With r²SCAN+rVV10, we obtain for a top Ti atom (originally bonded to 5 O) carrying 4 HCOO (the surface has 4 H on its O atoms) on bare anatase TiO2(101) (1.55 nm² cell) a Bader charge of the Ti atom of 2.32 e, a total Bader charge of the ligands of -2.72 e, an outward displacement of the Ti atom of 2.64 Å, a length of the Ti atom's shortest bond to the surface of 1.66 Å and a number of the Ti atom's remaining bonds to the surface of 1.
Calculations on an isolated pair of neutral Ga and Cd atoms (lowest electronic state found, head-on collision, by centre-of-mass energy) with scalar-relativistic PBE0 (remark: not checked against measurements) yield a distance of closest approach (at 1000 eV) of 0.630 Å and a distance of closest approach (at 3000 eV) of 0.4551 Å.
With r²SCAN-D4//ωB97X-D3(BJ), we obtain for the gas-phase ion-pair formation e⁻ + HfCl4(AsH3) → HfCl4⁻ + AsH3⁺ + e⁻ (remark: not checked against measurements) a thermochemical threshold energy at 0 K of 8.85 eV.
Calculations on gaseous BCl2Br⁻ (doublet, anion of: bromodichloroborane) with ωB97X-D3(BJ) yield a B-Cl distance (center to ligand) of 1.840 Å, a B-Br distance of 2.025 Å, a Br-B-Cl angle of 112 degrees and a Cl-B-Cl angle of 113 degrees.
With r2SCAN meta-GGA, we obtain for cleavage through a sheet of Si on Pt sites in the (111) plane of Pt (Fm-3m) (3.72 Si per nm² or 1 per 4 primitive cells of the plane, neutral cell, cut between atomic planes 2.27 Å apart, with Si in the crystal before cleaving) (remark: a lower, probably false magnetic state was set aside) a Bader charge of Si of 1.60 e, a shortest Si-Pt distance of 2.367 Å and an expansion normal to the sheet of 0.06 Å.
Calculations on the gas-phase dissociative ionization e⁻ + OsS3 → OsS2⁺ + S + 2 e⁻ with r²SCAN-D4//ωB97X-D3(BJ) (remark: not checked against measurements) yield a thermochemical threshold energy at 0 K of 13.67 eV.
Calculations on a Si atom (bonded to 4 C at 1.86 to 1.99 Å; 0.8 Å into the 4H-SiC from the interface at the Si face (0001) of 4H-SiC) in a stack of SiO2 on the polar planes of SiC (4H polytype, model 3) with r²SCAN ΔSCF on HSE06 geometries (remark: atoms' shifts narrowly missed their lab check; one small model of the interface; the frozen core made Si's shifts 12% too large in test molecules) yield a core-level Si 2p binding-energy shift (relative to the mean line inside the 4H-SiC) of -0.10 eV.
Calculations on an ordered alloy with Ge substituting for 1 of 2 Si atoms in silicon (Fd-3m, cubic) (neutral SiGe supercell, space group F-43m, uniaxial tension along [111], all other stress components relaxed) with DFT (PBEsol) yield a true tensile stress (at 1% tensile strain) of 1.63 GPa, a true tensile stress (at 2.5% tensile strain) of 3.96 GPa, a true tensile stress (at 5% tensile strain) of 7.57 GPa, a true tensile stress (at 7.5% tensile strain) of 10.7 GPa, a true tensile stress (at 10% tensile strain) of 13.2 GPa and a true tensile stress (at 12.5% tensile strain) of 15.2 GPa.
With HSE06 on r²SCAN+rVV10 geometries, we obtain for Hf0.5Zr0.5O2 (Pca2₁) doped with Ce at 6.25% of the cation sublattice (Hf15Zr15Ce2O64 SQS (one configuration), (001) film strained biaxially by +2%, collective polarization reversal, anions crossing the cation planes, Pbcm-mediated) a theoretical band gap (at the transition state) of 3.6 eV.
With RPBE//rev-vdW-DF2, we obtain for the decomposition of surface-bound Al(CH3)F to surface-bound Al(CH3) and fluorine adatom on Ru(0001) an activation barrier from the adsorbed reactant of 0.92 eV.
Calculations on an O atom (bonded to 3 Ga; 3.01 Å from the defect) at interstitial H (charge -1; as a hydroxyl; nearest metals Ga at 2.0 Å, Ga at 2.5 Å, Ga at 2.5 Å, Ga at 3.1 Å and Ga at 3.7 Å) in Ga2O3 in the amorphous state with LAK on r²SCAN geometries (remark: such values missed their lab check; a learned potential made the glass; metals trap two of the electrons, and in HSE06 such forms are almost never as stable as charge +1; the sign means little, as η is near 1) yield a quadrupole coupling C_Q of ¹⁷O of 4.55 MHz.
With DFT (PBEsol), we obtain for perovskite (SrTiO3)_4 containing 3 substitutional Ba at Sr positions (lowest arrangement found, (001) film clamped to the lattice of SrVO3, space group P4mm, pseudocubic axes a ≤ b) (remark: not checked against measurements; functionals give different forms of the perovskite cell; for one orientation of the dopants; omits the quantum motion that keeps real SrTiO3 non-polar; includes local shifts around the defects) a mean polar displacement of Ti along a of 0.000 Å, a mean polar displacement of Ti along b of 0.000 Å and a mean polar displacement of Ti along c of 0.286 Å.
With ωB97M-V//ωB97X-D3(BJ), we obtain for gaseous IrS2 (name: iridium disulfide) (remark: not checked against measurements) an anion vertical detachment energy of 3.27 eV.
With B2GP-PLYP-D3(BJ)//ωB97X-D3(BJ), we obtain for the gas-phase electron-impact dissociative ionization MoI2 + e⁻ → I⁺ + MoI + 2e⁻ (remark: not checked against measurements; includes a large, rough spin-orbit shift) a thermochemical threshold energy at 0 K of 12.94 eV.
With LAK on r²SCAN geometries, we obtain for an In atom (bonded to 5 O at 2.04 to 2.16 Å) in amorphous In-Ga-Zn-O (In:Ga:Zn = 5:1:3) (quenched structure 2, no defects) (remark: such values missed their lab check, which had only other elements; a learned potential made the glass) a quadrupole coupling C_Q of ¹¹⁵In of 127 MHz.
With RPBE//rev-vdW-DF2, we obtain for SiIOH* → OH* + SiI* on Si-terminated tetragonal MoSi2(112) (remark: not checked against measurements; the surface itself rearranges) a reaction energy (each species adsorbed separately) of -0.35 eV.
With harmonic transition-state theory on rev-vdW-DF2, we obtain for the reaction Cu(dmap)2* → Cu(dmap)* + dmap* on Al-terminated θ-CuAl2(001) precovered with 1.1 dmap per nm² (1.83 nm² cell, dmap: 1-dimethylamino-2-propoxide) (remark: this method missed its lab check on clean surfaces' barriers; the surface itself rearranges; may be too fast, as any rise to the separated fragments isn't counted) a log10 of the forward rate constant in s⁻¹ (200 °C) of 10.4, a log10 of the forward rate constant in s⁻¹ (300 °C) of 10.7, a log10 of the forward rate constant in s⁻¹ (400 °C) of 11.0 and a log10 of the reaction probability per collision from the gas (300 °C, if the layer doesn't block it) of 0.0.
Calculations on gaseous MoO2(OMe)2 (name: dimethoxodioxomolybdenum) with binary-encounter-Bethe (BEB) theory on Hartree-Fock orbitals with an ωB97M-V threshold (remark: not checked against measurements; Hartree-Fock's electronic state may differ from DFT's) yield a total electron-impact ionization cross section at 12 eV of 0.0808 Å², a total electron-impact ionization cross section at 15 eV of 0.726 Å², a total electron-impact ionization cross section at 20 eV of 3.12 Å², a total electron-impact ionization cross section at 30 eV of 7.67 Å², a total electron-impact ionization cross section at 50 eV of 12.1 Å² and a total electron-impact ionization cross section at 70 eV of 13.7 Å².
Calculations on Ti on Hf's site next to a vacancy of O in monoclinic HfO2 (P21/c) (charge 0, spin 1, on the O site with 3 Hf at a mean 2.08 Å, about C1 symmetry, nucleus: O with 3 Hf at 2.05 to 2.10 Å, 3.65 Å from the atom with the most spin) with r²SCAN on HSE06 geometries yield a quadrupole coupling eQVzz/h of ¹⁷O of 0.80 MHz and a net spin on the atom (in its Voronoi cell) of 0.032 electrons.
Calculations on the band of the symmetric Si-C stretch of CH3 bonded to Si (mixed with the motion of the slab's own bonds; one mode per cell) at the reacting site after the step SiMe3(NMe2) → SiMe3* + NMe2* on bare α-Al2O3(0001) (1.4 nm² cell) with DFT (PBEsol) (remark: the product may have lower forms) yield a mean length of the stretching bonds of 1.865 Å.
With r²SCAN with semicore states, we obtain for an O atom (bonded to 2 In and 1 Ga at 1.83 to 2.16 Å) in amorphous In-Ga-Zn-O (In:Ga:Zn = 1:1:2) (quenched structure 4, no defects) (remark: such values missed their lab check; a learned potential made the glass; the sign means little, as η is near 1) a quadrupole coupling C_Q of ¹⁷O of -4.30 MHz.
Calculations on monoclinic (P21/c) Hf0.5Zr0.5O2 (clamped to the polar phase's (011) plane at +1% biaxial strain, in its own lowest orientation, one quasi-random Hf16Zr16O64 cell) with r²SCAN+rVV10 yield a mean Born effective charge of Hf of 5.21 e, a mean Born effective charge of Zr of 5.27 e and a mean Born effective charge of O of -2.62 e.
With a collision-limit estimate on ωB97M-V//PBE0-D3(BJ), we obtain for the gas-phase reaction SiMeF3 → SiMeF2 + F (remark: not checked against measurements) a log10 of an upper bound on the high-pressure rate constant in s⁻¹ (200 °C) of -57.7, a log10 of an upper bound on the high-pressure rate constant in s⁻¹ (300 °C) of -44.5 and a log10 of an upper bound on the high-pressure rate constant in s⁻¹ (400 °C) of -35.2.
Calculations on the gas-phase dissociative electron attachment e⁻ + InCl(OEt) → In(OEt)⁻ + Cl with ωB97M-V//ωB97X-D3(BJ) (remark: not checked against measurements) yield a thermochemical threshold energy at 0 K of 1.90 eV.